According to DFT-r2SCAN, B trapped at a vacancy of N in Nb4N3 (I4/mmm) (the lowest of the inequivalent N sites, B next to 6 Nb) (remark: not checked against measurements; includes the vacancy's move to another kind of site; a site further from the vacancy may bind it more) has a binding energy of interstitial boron to the vacancy excluding ZPE (positive for attraction) of 0.01 eV and an interstitial B–vacancy binding energy including zero-point energy (positive = attractive) of 0.01 eV.
According to DFT-r2SCAN, B trapped at a vacancy in niobium (#229) (B at a site neighboring 11 Nb) (remark: not checked against measurements) has a binding energy of interstitial boron to the vacancy excluding ZPE (positive for attraction) of 1.37 eV and an interstitial B–vacancy binding energy including zero-point energy (positive = attractive) of 1.45 eV.
At the r²SCAN+rVV10 on rescaled r²SCAN geometries level, B trapped at a vacancy of Si in pentatitanium trisilicide (#193) (B at a site neighboring 9 Ti) (remark: not checked against measurements) shows a binding energy of interstitial boron to the vacancy excluding ZPE (positive for attraction) of 1.83 eV and an energy released when the vacancy captures an interstitial B atom (positive if exothermic, with r²SCAN zero-point correction) of 1.86 eV.
At the PBEsol on rescaled r²SCAN geometries level, B trapped at a vacancy of Si in VSi2 (P6222) (B next to 5 Si and 5 V) (remark: not checked against measurements) shows a binding energy of interstitial boron to the vacancy excluding ZPE (positive for attraction) of 2.45 eV and an energy released when the vacancy captures an interstitial B atom (positive if exothermic, with r²SCAN zero-point correction) of 2.51 eV.